First-principles data

Calculations on TiMo₂TaS₈ (space group Pmm2) with DFT-LDA (remark: doubtful: it includes the strain energy of another functional's geometry) yield an energy of formation of -1.24 eV/atom. Calculations on GaAl₂P₃ (space group P3m1) with MACE-MPA-0 (machine-learned potential) yield a volume of 20.8 Å³/atom.